Calculated properties

We ran r2SCAN ΔSCF on r2SCAN+rVV10 geometries on a C atom (in C5H6F3O2; bonded to H, O and 2 C) of reacted trifluoroacetylacetone (enol) (turned into C5H6F3O2 (with H from the slab, on Si)) on silicon (100) surface in the 2×1 reconstruction with one hydrogen atom bonded to each dimer atom (θ = 0.85 nm⁻²) (remark: its lab check passed, but had no case like this; other products may be lower) and found that its core-level C 1s binding energy (from the vacuum level of the adsorbate-free surface, calibrated to one measured line) is 291.73 eV.
When the band of the C-H stretch of CH2 bonded to C and N (the lower in wavenumber of 2 such; 4 modes per cell) at the reacting site after the step N-H* + Hf(NEtMe)4 → N-Hf(NEtMe)3* + HNEtMe on (0001) face of beta-Si3N4 carrying 6.0 NH2 sites and 6.0 NH sites per nm² (computational cell 1.5 nm² in area) is calculated with r2SCAN+rVV10 (remark: such values missed their lab check in r2SCAN+rVV10; the product may have lower forms), the harmonic wavenumber (intensity-weighted mean) is 2885 cm-1, the anharmonic wavenumber (Morse estimate) is 2748 cm-1 and the harmonic wavenumber with D in place of H is 2110 cm-1.
We ran r2SCAN on r2SCAN+rVV10 geometries on reacted HNEt2 (turned into C4H12N (with H from the slab, with no bond to the surface)) on a-SiO2 (4.1 OH/nm²) (θ = 0.69 nm⁻²) (remark: one small patch, and a learned potential made the glass; the surface is metastable, as it has a lower form; other products may be lower) and found that its shift of the vacuum level by the adsorbate (relative to the adsorbate-free surface) is -0.67 eV.
When an ordered monolayer of the amine C12H27N (R-NH2 → RNH2*, R = dodecyl) on bare (0001) surface of α-Al2O3 (surface density 2.56 molecules per nm², 1 in each cell) is calculated with optB88-vdW on rev-vdW-DF2 geometries (remark: this kind of calculation missed its lab check; such changes were mostly too negative), the change in work function on coating (the step in the vacuum level, with no band bending) is -1.75 eV.
We ran r2SCAN+rVV10 on substitutional Al on the Hf site with a paired O vacancy at the 180° domain boundary on the (010) plane in polar Pca2₁ HfO2 (opposite sign of tetragonal distortion in the two domains, no polar-layer offset, local Pbca structure, defect of charge +1 at fractional coordinates (0, 0, 0) and (-0.25, -0.25, -0.25) of the paraelectric parent, 3-coordinated oxygen site, wall area 53 Å² per defect) (remark: not checked against measurements; the defect partly reverses its neighbours; the defect changes its form as the wall passes; a layer can be half reversed, so the wall's places are only nominal; uncorrected for its images' field, which can attract the wall) and found that its binding energy to the wall (positive if they attract) is -0.068 eV.
We ran ωB97X-D3(BJ) on gaseous Co(allyl)(CO)2⁻ (doublet, anion of: (allyl)dicarbonylcobalt) and found that its zero-point energy is 2.314 eV.
When an O atom (bonded to 3 Ga and 1 Zn; 2.63 Å from the defect) at interstitial H (charge -1; as a hydroxyl; nearest metals Ga at 2.3 Å, Ga at 2.4 Å, Zn at 2.4 Å, In at 2.6 Å and Zn at 2.7 Å) in amorphous InGaZnO4 is calculated with HSE06 on r2SCAN geometries (remark: such values missed their lab check; a learned potential made the glass; it may ionize in a larger cell; metals trap two of the electrons, and in HSE06 such forms are almost never as stable as charge +1; includes a lasting rearrangement of the glass), the quadrupole coupling C_Q of ¹⁷O is 3.87 MHz.
We ran ωB97M-V//ωB97X-D3(BJ) on gaseous Si(NEt2)(OMe)2⁺ (cation of: (diethylamido)dimethoxosilicon) and found that its ground-state spin multiplicity is 1.
When the gas-phase reaction ZrCp2I2 → ZrCp2I + I is calculated with a collision-limit estimate on r2SCAN-D4//PBE0-D3(BJ) (remark: not checked against measurements), the log10 of an upper bound on the high-pressure rate constant in s⁻¹ (200 °C) is -13.6, the log10 of an upper bound on the high-pressure rate constant in s⁻¹ (300 °C) is -8.2 and the log10 of an upper bound on the high-pressure rate constant in s⁻¹ (400 °C) is -4.5.
We ran B2GP-PLYP-D3(BJ)//ωB97X-D3(BJ) on the gas-phase dissociative electron attachment e⁻ + OEt → MeCHO + H⁻ (parent molecule: ethoxyl radical) (remark: not checked against measurements; a structure keeps a stray imaginary mode) and found that its thermochemical threshold energy at 0 K is 0.11 eV.
When the reaction C5H7O2* + H2 → Hacac + H* at a full inhibitor layer of acetylacetone (enol) (bound by Hacac + OH* → C5H7O2* + H2O; 3.3 per nm²) on a-HfO2 (6.7 OH/nm²) (1.19 nm² of surface per supercell) is calculated with r2SCAN+rVV10 (remark: this method missed its lab check on layers' densities and losses; one patch of a glass that a learned potential made), the reaction energy (from the separated reactants to the separated products) is 2.56 eV.
When substitutional C on the In site in ordered In0.125Al0.875N in Cm, No. 8 (chemically ordered alloy) is calculated with r2SCAN with HSE06 band edges (remark: this method missed its lab check), the highest stable charge is 1 e and the lowest stable charge is -1 e.
When the reaction Si-H + HBr → Si-Br + H2 of one molecule with one Si-H bond in hydrogenated amorphous silicon nitride (SiN:H) with 20% H (modelled as Si44N62H26) (at one 1.48 Å bond picked as typical, with the attacked Si bonded to 2 H and 2 N, and the leaving H to 1 Si) is calculated with PBE0-D3(BJ) on r2SCAN+rVV10 geometries (remark: not checked against measurements; the glass is a bond-switching model), the energy of the molecule beside the bond before it reacts (relative to the free gas and the empty glass) is 1.43 eV.
When bis(ethylcyclopentadienyl)ruthenium adsorbed on a full inhibitor layer of 1-octanethiol (bound by OctSH → C8H17S* + ½ H2; 6.1 per nm²), less one molecule per cell, on bare Cu(111) (1.48 nm² cell) is calculated with transition-state theory on optB88-vdW//r2SCAN+rVV10 (remark: not checked against measurements; with estimated vibrations), the log10 of the rate constant of molecular desorption in s⁻¹ (150 °C) is 9.1, the log10 of the rate constant of molecular desorption in s⁻¹ (250 °C) is 10.9 and the log10 of the rate constant of molecular desorption in s⁻¹ (350 °C) is 12.0.
We ran r²SCAN on substitutional Ce on the La site in hexagonal lanthanum(III) oxide (remark: this charge state isn't settled; may be far off, from a poor partition) and found that its Bader charge of the Ce atom (defect charge -1) is 1.92 e and its Bader charge of the Ce atom (defect charge -3) is 1.60 e.
We ran B2GP-PLYP-D3(BJ)//ωB97X-D3(BJ) on gaseous CdCl2 (name: cadmium dichloride) and found that its vertical ionization energy is 11.25 eV.